Calculated properties

baddeleyite-type hafnium dioxide, Si at the Hf position neighboring N at the O position, charge 0, spin 1/2, on the O site with 4 Hf at a mean 2.20 Å, about C1 symmetry, nucleus: O with 3 Hf at 2.03 to 2.11 Å, 2.62 Å from the atom with the most spin / r2SCAN on HSE06 geometries (remark: this charge is never the stable one) / ¹⁷O NQCC: -1.24 MHz / Voronoi atomic spin population ρ: 0.011 electrons
α-aluminium oxide in R-3c, N at the O position, charge +2, spin 1/2, about C1 symmetry, nucleus: O with 4 Al at 1.85 to 2.01 Å, 2.41 Å from the atom with the most spin / r2SCAN on HSE06 geometries / ¹⁷O NQCC: 2.04 MHz / Voronoi atomic spin population ρ: 0.090 electrons
ordered Hf0.5Zr0.5O2 in Pc, La at the Zr position, polar orthorhombic phase, Hf and Zr in alternate (001) planes, charge +2, spin 3/2, about C1 symmetry, nucleus: O with 2 Hf at 2.08 to 2.09 Å, 1 O at 2.29 Å and 1 La at 2.43 Å, 4.4 Å from the atom with the most spin / r2SCAN on HSE06 geometries (remark: a lower, rearranged state exists; the ground state is unsure; the defect's images may have set the spin's place) / ¹⁷O NQCC: -5.54 MHz / Voronoi atomic spin population ρ: 0.362 electrons
alpha-quartz silicon dioxide in P3_221, O vacancy neighboring P at the Si position, charge 0, spin 1/2, about C1 symmetry, nucleus: O with 2 Si at 1.62 to 1.64 Å, 1.64 Å from the atom with the most spin / r2SCAN on HSE06 geometries / ¹⁷O NQCC: -5.49 MHz / Voronoi atomic spin population ρ: 0.021 electrons
indium gallium zinc oxide in P2/m, N at the O position neighboring Li at the Zn position, Ga and Zn ordered in rows, charge +1, spin 1/2, on the O site with 2 Ga and 2 Zn at a mean 2.03 Å, about C1 symmetry, nucleus: O with 1 N at 1.35 Å and 1 In at 2.16 Å, 1.35 Å from the atom with the most spin / r2SCAN on HSE06 geometries (remark: this charge is never the stable one) / ¹⁷O NQCC: -11.3 MHz / Voronoi atomic spin population ρ: 0.343 electrons
α-quartz GeO2 in P3121, interstitial H, charge 0, spin 1/2, about C1 symmetry, nucleus: O with 2 Ge at 1.73 to 1.79 Å, 1.79 Å from the atom with the most spin / r2SCAN on HSE06 geometries (remark: this charge is never the stable one) / ¹⁷O NQCC: -7.91 MHz / Voronoi atomic spin population ρ: 0.050 electrons
monoclinic zirconium oxide in P2_1/c, Cu at the Zr position, charge 0, spin 1/2, about C1 symmetry, nucleus: O with 1 Cu at 1.86 Å and 2 Zr at 2.14 to 2.20 Å, 2.77 Å from the atom with the most spin / r2SCAN on HSE06 geometries / ¹⁷O NQCC: -6.87 MHz / Voronoi atomic spin population ρ: 0.034 electrons
monoclinic gallia, O interstitial neighboring Si at the Ga position, charge 0, spin 1/2, on the Ga site with 4 O at a mean 1.84 Å, about C1 symmetry, nucleus: O with 3 Ga at 1.81 to 1.94 Å, 4.43 Å from the atom with the most spin / r2SCAN on HSE06 geometries (remark: this charge is never the stable one) / ¹⁷O NQCC: 6.29 MHz / Voronoi atomic spin population ρ: 0.021 electrons
wurtzite zinc(II) oxide in P6_3mc, Zn vacancy neighboring Ga at the Zn position, charge +1, spin 1, about Cs symmetry, nucleus: O with 4 Zn at 1.95 to 1.99 Å, 3.02 Å from the atom with the most spin, mean of 2 alike / r2SCAN on HSE06 geometries / ¹⁷O NQCC: -0.74 MHz / Voronoi atomic spin population ρ: 0.048 electrons